Calculated properties

Crystal  Space group  Functional  Remark  Result
CoRh3Sn8  P422  MACE-MPA-0 (machine-learned potential)  -  C44 29.25 GPa; Poisson's ratio νH in the Hill approximation 0.315; longitudinal wave velocity of the polycrystalline aggregate 4.294 km/s; S-wave velocity of the polycrystalline material 2.230 km/s; Debye characteristic temperature from elastic data 274.9 K
CaFeMnP₂  I4̄m2, tetragonal  MACE-MPA-0 (machine-learned potential)  doubtful: it relaxed to a cell whose proportions differ from the given one's by over 8%  C44 81.84 GPa; Poisson's ratio νH in the Hill approximation 0.194; longitudinal wave velocity of the polycrystalline aggregate 6.394 km/s; S-wave velocity of the polycrystalline material 3.938 km/s; Debye characteristic temperature from elastic data 526.6 K
WAl  Fd3̄m, cubic  DFT (r2SCAN)  -  C44 140.8 GPa; Poisson's ratio νH in the Hill approximation 0.365
Sc₂PtAg  P4/mmm, tetragonal  PET-OMat-S (machine-learned potential)  -  C44 44.33 GPa; Poisson's ratio νH in the Hill approximation 0.339; longitudinal wave velocity of the polycrystalline aggregate 4.133 km/s; S-wave velocity of the polycrystalline material 2.040 km/s; Debye characteristic temperature from elastic data 254.3 K